Simulation summary

At the ωB97M-V/SMD//B3LYP-D4 level, the second transition state in the aqueous cleavage of the Si-O bond of Si(OH)2-O in the ring Si(OH)2O(SiH2O) (a cluster model of strained SiO2) by water (helped by H3PO4) (3 further explicit waters, etchant at 1 mol/L, associative path; at this point: Si-O breaks and 3 H transfers) shows a bond order (Wiberg) of the Si–O linkage to the departing fragment of 0.35, an intrinsic atomic orbital (IAO) charge on the Si center of 1.89 e and an intrinsic atomic orbital (IAO) charge of the departing oxygen of -0.98 e.

According to PBE0-D3(BJ)//ωB97X-D3(BJ), the F-loss channel forming VOF2⁻ in DEA to gaseous VOF3 (remark: not checked against measurements) has a 0 K thermochemical threshold energy of 2.60 eV.

At the RPBE//rev-vdW-DF2 level, Rh(C2H4)2 on MnP-type RhSi(011), Si-terminated, in the b < a < c axis setting (remark: the same calculation in rev-vdW-DF2 missed its lab check) shows a formation energy referenced to solid Rh and gas-phase CH4 and H2 of 4.05 eV.

At the DFT (r2SCAN) level, a Zn atom (bonded to 4 O; 2.36 Å from the defect) at interstitial H (charge +1; as a hydroxyl; nearest metals Zn at 2.4 Å, In at 2.6 Å, Ga at 2.6 Å, In at 2.8 Å and In at 2.9 Å) in melt-quenched amorphous InGaZnO4 (quench rate 270 K/ps) (remark: such values missed their lab check; a learned potential made the glass) shows a C_Q (e²qQ/h) of ⁶⁷Zn of -23.9 MHz and an electric field gradient asymmetry parameter of 0.82.

According to DFT (r2SCAN), Ta on Ru's site at the I1 stacking fault on (0001) in hexagonal elemental ruthenium (P63/mmc) (remark: not checked against measurements) has a ΔE_seg (site adjacent to the fault plane, nearest position, negative = segregation favored) of -0.200 eV.

At the PBE0-D3(BJ)//ωB97X-D3(BJ) level, the gas-phase ion-pair formation e⁻ + RuMeF2 → RuF2⁻ + CH3⁺ + e⁻ (remark: not checked against measurements) shows a 0 K thermochemical threshold energy of 10.18 eV.

According to PBEsol (partly with r²SCAN force constants) + T-matrix and Boltzmann transport, Be on C's site in 3C-SiC (F-43m) (neutral, 2 unpaired electrons, 1e20 defects/cm³) (remark: the same calculation in r2SCAN missed its lab check; leaves out scattering by the defect's spin or reorientation; may not be converged in the phonon mesh; from a small supercell, whose images affect the defect strongly) has a phononic thermal conductivity k_ph at 200 K of 177 W m⁻¹ K⁻¹, a phononic thermal conductivity k_ph at 400 K of 117 W m⁻¹ K⁻¹ and a phononic thermal conductivity k_ph at 600 K of 88.9 W m⁻¹ K⁻¹.

At the DFT (r2SCAN) level, an O atom (bonded to 3 Ga; 2.58 Å from the defect) at interstitial H (charge -1; as H on metal; nearest metals Zn at 1.6 Å, Ga at 1.8 Å, Zn at 2.8 Å, Zn at 2.9 Å and Ga at 2.9 Å) in In-Ga-Zn oxide (amorphous, 1:3:2 metal atomic ratio) (remark: not checked against measurements; a learned potential made the glass; usually not the lowest form at this charge; without the cell's charged background, about 0.2 eV higher per unit of positive charge; with the core hole its sign may differ) shows an initial-state O 1s binding energy relative to the average for oxygen in the defect-free film of 0.31 eV and an initial-state chemical shift of the O 1s XPS binding energy from the same atom's defect-free value of -0.20 eV.

According to CCSD(T)//ωB97X-D3(BJ), the gas-phase ion-pair formation e⁻ + GaMe2(vinyl) → GaMe(vinyl)⁺ + CH3⁻ + e⁻ (remark: not checked against measurements) has a 0 K thermochemical threshold energy of 9.27 eV.

At the PBEsol ΔSCF on r²SCAN geometries level, the Mg–Mg complex (Mg_Si–Mg_Si) in alpha-quartz silicon(IV) oxide (charge -2, atom: Mg with 5 O at 1.85 to 2.26 Å, part of the defect) (remark: such values missed their lab check, which had only other elements; the frozen core may make Mg's shifts 10 to 20% too large) shows a Mg 2p core-level shift with respect to Mg_Si in the -2 charge state of 1.63 eV.

According to r²SCAN+rVV10, a free-standing (001) film of 8 cation layers cut from polar orthorhombic (Pca21) ZrO2 (polar axis c, with 2 H2O taken up on each face and 1 × (H⁺ taken off on the positive face and H⁺ added on the negative face) per 27 Å² cell) (remark: not checked against measurements) has a specific surface energy (mean of both faces, relative to the crystal and free H2O at 0 K) of -0.19 J/m², an E_form from bulk monoclinic P21/c and free molecular H2O at 0 K of -5.5 meV per cation and an energy of the parent bulk crystal relative to the bulk monoclinic (P21/c) phase of 34.8 meV per cation.

According to optB88-vdW//rev-vdW-DF2, HCO* → CH* + O* on Pt(111) (remark: the same calculation in rev-vdW-DF2 missed its lab check) has an activation barrier relative to the adsorbed reactant of 2.08 eV.

According to transition-state theory on rev-vdW-DF2//r²SCAN+rVV10, the reaction RuO4 → RuO3* + O* on bare W(110) slab (in-plane cell area 1.13 nm², pressure of the gas 10 Pa) (remark: this method missed its lab check on sticking probabilities; a higher saddle may lie on the way; a lower, reacted state exists; an upper limit; no saddle was found; other bonds change too) has a log10 of the site-normalised net rate (s⁻¹) at 150 °C, parallel reactions not considered of 4.3, a log10 of the site-normalised net rate (s⁻¹) at 250 °C, parallel reactions not considered of 4.3, a log10 of the site-normalised net rate (s⁻¹) at 350 °C, parallel reactions not considered of 4.2 and a log10 of the site-normalised net rate (s⁻¹) at 450 °C, parallel reactions not considered of 4.2.

At the HSE06 on r²SCAN geometries level, an In atom (bonded to 4 O; 3.92 Å from the defect) at interstitial H (charge -1; as a hydroxyl; nearest metals Ga at 2.4 Å, In at 2.5 Å, Ga at 3.0 Å, In at 3.3 Å and Ga at 3.3 Å) in In-Ga-Zn oxide (amorphous, 1:2:1 metal atomic ratio) (remark: such values missed their lab check, which had only other elements; a learned potential made the glass; metals trap two of the electrons, and in HSE06 such forms are almost never as stable as charge +1; includes a lasting rearrangement of the glass) shows a ¹¹⁵In NMR quadrupolar coupling parameter C_Q of -274 MHz.

At the r²SCAN+rVV10 level, the etch step *Al + *NH2 + HI(g) → *Al-I + NH3(g) (HI turning NH2 into NH3) on AlN(0001) (top-layer Al sites: 75% Al-NH2, 25% Al-NH3) (computational cell spanning 1.00 nm² in the surface plane) (remark: not checked against measurements; a higher saddle may lie on the way; the polar slab has an unscreened field; the saddle covers only a later part of the step; the saddle covers only part of the step; the saddle may be that of another motion) shows a transition-state energy relative to the adsorbed products of 0.25 eV.

According to harmonic transition-state theory on r²SCAN+rVV10//rev-vdW-DF2, the reaction Mo(PhEt)2* → Mo(cyclo[C(CHCH3)CHCHCHCHCH])(PhEt)* + H* on Mo(110) precovered with 1.1 PhEt per nm² (1.75 nm² cell, PhEt: ethylbenzene) (remark: the same calculation in rev-vdW-DF2 missed its lab check on clean surfaces' barriers; any barrier to entering the layer is left out; may be too fast, as any rise to the separated fragments isn't counted) has a log10(s_r) at 300 °C, with s_r the reactive sticking coefficient without blocking by the layer of 0.0.